rutile iridium dioxide, V(O)^{0}, 24-atom supercell / PBEsol (remark: doubtful: the average over energy may be far from the value at the Fermi level itself, and can even change the other way) / density of states within about 0.4 eV of the Fermi level 0.473 states/eV per atom
rock-salt scandium phosphide, Hf(Sc), 1/16 substitution / r2SCAN / calculated gap between filled and empty levels 0.000 eV